First-principles data

N12 predicts that AlNi2Mo (No. 123) has an electronic density of states near the Fermi level (within about 0.4 eV) of 0.759 states/eV per atom.

r2SCAN gives the Mg2GeSiO6(010) surface (No. 14) (7.6 Å film) a CBM depth below vacuum of 3.37 eV.